Calculated properties

compound, symmetry, system, functional, remark, result
Al2ZnPtCa, I4mm, "(100) surface plane, 6.2 Å film", PBEsol, -, density of states N(E) averaged over approximately E_F ± 0.2 eV 0.531 states/eV per atom
Ni3Pt2Fe3Mn2, P4mm, "(110) surface plane, 7.3 Å film", HSEsol, not the ground state, density of states N(E) averaged over approximately E_F ± 0.2 eV 0.240 states/eV per atom; spin polarisation in the vicinity of the Fermi level 1.65 %; maximum spin magnetic moment on a single atom 4.583 Bohr magnetons
Ge3Te4, R-3m, "2D sheet, 1 layer", HSE06, doubtful, density of states N(E) averaged over approximately E_F ± 0.2 eV 0.487 states/eV per atom
MAX-phase GaZr2C, -, -, PBEsol, -, density of states N(E) averaged over approximately E_F ± 0.2 eV 0.356 states/eV per atom; polycrystalline shear modulus in the Voigt-Reuss-Hill approximation 94.98 GPa; Hill Young's modulus E_H 231.7 GPa; elastic stiffness coefficient c11 283.9 GPa; elastic stiffness coefficient c12 74.42 GPa; elastic stiffness coefficient c13 73.33 GPa
Pd3AsSe, C2/m, -, PBEsol, -, density of states N(E) averaged over approximately E_F ± 0.2 eV 0.565 states/eV per atom; polycrystalline shear modulus in the Voigt-Reuss-Hill approximation 22.85 GPa; Hill Young's modulus E_H 63.56 GPa; ν (Hill average) 0.391; polycrystalline longitudinal sound velocity 3.761 km s⁻¹; v_t (polycrystal) 1.591 km s⁻¹
Ni4Co4Mn, -, "(100)-oriented slab, about 11 Å thick (on the ordered crystal's own axes), with Pd for the outermost Ni", r2SCAN, -, density of states N(E) averaged over approximately E_F ± 0.2 eV 0.847 states/eV per atom; spin polarisation in the vicinity of the Fermi level -72.71 %; maximum spin magnetic moment on a single atom 3.862 Bohr magnetons
CoRu2, P-3m1, "(0001) surface plane, 18.9 Å film", r2SCAN, -, density of states N(E) averaged over approximately E_F ± 0.2 eV 1.180 states/eV per atom; spin polarisation in the vicinity of the Fermi level -12.72 %; maximum spin magnetic moment on a single atom 2.049 Bohr magnetons
tellurium, Pm-3m, "(001) surface plane, 6.5 Å film", r2SCAN+SOC, doubtful, density of states N(E) averaged over approximately E_F ± 0.2 eV 0.738 states/eV per atom
AlGeTe3, Cmc21, -, r2SCAN+rVV10, -, density of states N(E) averaged over approximately E_F ± 0.2 eV 0.434 states/eV per atom
TiV6Mo5, Cmmm, "(010) surface, 6.5 Å film", HSEsol, -, density of states N(E) averaged over approximately E_F ± 0.2 eV 0.924 states/eV per atom
Ni4InSn6, I-42m, "(001) surface, 9.4 Å film", PBEsol, -, density of states N(E) averaged over approximately E_F ± 0.2 eV 0.569 states/eV per atom
Au8PdMg2, C2/m, "(001) surface plane, 12.4 Å film", PBEsol, -, density of states N(E) averaged over approximately E_F ± 0.2 eV 0.303 states/eV per atom
Pd3Pt4Sb, I4/mmm, "(100) surface plane, 7.9 Å film", HSE12s, -, density of states N(E) averaged over approximately E_F ± 0.2 eV 0.778 states/eV per atom
Sc5GeTe5, C2/m, "(100) surface plane, 12.1 Å film", r2SCAN+SOC, -, density of states N(E) averaged over approximately E_F ± 0.2 eV 0.394 states/eV per atom
Ti7Nb3, C2/m, -, BEEF-vdW, -, density of states N(E) averaged over approximately E_F ± 0.2 eV 1.639 states/eV per atom
Pt4Rh3Ru2, C2/m, "(100) surface plane, 16.4 Å film", r2SCAN, -, density of states N(E) averaged over approximately E_F ± 0.2 eV 1.353 states/eV per atom
Al3Fe4, -, "(001)-oriented slab, about 10 Å thick ({100} on the underlying cubic axes), with In for the outermost Al", r2SCAN, -, density of states N(E) averaged over approximately E_F ± 0.2 eV 0.620 states/eV per atom; spin polarisation in the vicinity of the Fermi level -31.86 %; maximum spin magnetic moment on a single atom 2.705 Bohr magnetons
Pt2ZrHfLa2, Ibam, "(001) surface plane, 4.7 Å film", HISS, -, density of states N(E) averaged over approximately E_F ± 0.2 eV 0.889 states/eV per atom
Zr5Ag, P4/mmm, -, r2SCAN, -, density of states N(E) averaged over approximately E_F ± 0.2 eV 1.045 states/eV per atom
Hf4C2AsSe, P-6m2, "(11-20) surface, 8.5 Å film", r2SCAN, -, density of states N(E) averaged over approximately E_F ± 0.2 eV 0.436 states/eV per atom
AuPd3Sb8, R-3, "(0001) surface plane, 11.3 Å film", mBEEF, -, density of states N(E) averaged over approximately E_F ± 0.2 eV 0.449 states/eV per atom
Y3CBi, P63/mmc, -, MVS, -, density of states N(E) averaged over approximately E_F ± 0.2 eV 0.938 states/eV per atom
Ti4In2C, I41/amd, "(001) surface, 12.7 Å film", r2SCAN, -, density of states N(E) averaged over approximately E_F ± 0.2 eV 0.954 states/eV per atom
TaRh2Ga, P4/mmm, "(110) surface, 6.1 Å film", vdW-DF2, -, density of states N(E) averaged over approximately E_F ± 0.2 eV 0.671 states/eV per atom